Computed values

| Formula | Symmetry | Case | Functional | Result |
|---|---|---|---|---|
| PtNiSi | P4/nmm, No. 129 | In_Si defect, 1 in 8 | optB88-vdW | average DOS within approximately ±0.4 eV of the Fermi level 0.198 states/eV per atom |
| YMnC₂ | P6₃/mmc, No. 194 | V_Mn⁰ defect, 32-atom cell | r²SCAN | average DOS within approximately ±0.4 eV of the Fermi level 0.339 states/eV per atom; spin polarisation of the electronic states near the Fermi level 4.49 %; total spin magnetic moment of the cell 19.56 μ_B; max. atomic spin moment ms 3.049 μ_B |
| TaMo₃W₄B₄ | Amm2, No. 38 | - | r²SCAN+SOC | average DOS within approximately ±0.4 eV of the Fermi level 0.483 states/eV per atom |
| VMnGaC | P3̄m1, No. 164 | Nᵢ⁰ defect, 32-atom cell | HSE | average DOS within approximately ±0.4 eV of the Fermi level 0.333 states/eV per atom; spin polarisation of the electronic states near the Fermi level 9.15 %; max. atomic spin moment ms 2.971 μ_B |
| LaNi₂Al₅ | Immm, No. 71 | Zn_Ni defect, 1 in 8 | vdW-DF3-opt2 | average DOS within approximately ±0.4 eV of the Fermi level 0.342 states/eV per atom |
| Au₇Ag₅ | C2/m, No. 12 | Pt_Ag defect (next to 5 Ag and 7 Au), 1 in 15 | LDA | average DOS within approximately ±0.4 eV of the Fermi level 0.261 states/eV per atom |
| MgAu₁₄Cu | P4/mmm, No. 123 | Ag_Au defect (site 4 of 5), 1 in 28 | r²SCAN+SOC | average DOS within approximately ±0.4 eV of the Fermi level 0.292 states/eV per atom |
| 4H-NbSe2 | P-6m2 | O substituting for Se (site 3 of 4), 1 in 24 | rev-vdW-DF2 | average DOS within approximately ±0.4 eV of the Fermi level 0.736 states/eV per atom |
| Hf2Ti3CN4 | I4mm | - | r²SCAN | average DOS within approximately ±0.4 eV of the Fermi level 0.361 states/eV per atom |
| ordered Ti₅Ge₁.₅Si₁.₅ | Amm2, No. 38 | - | GGA-PBEsol | average DOS within approximately ±0.4 eV of the Fermi level 0.716 states/eV per atom |
| ScGeO | P4/nmm, No. 129 | - | r²SCAN | average DOS within approximately ±0.4 eV of the Fermi level 0.183 states/eV per atom |
| RuNiGaAl | Pmmm | - | HSE | average DOS within approximately ±0.4 eV of the Fermi level 0.182 states/eV per atom |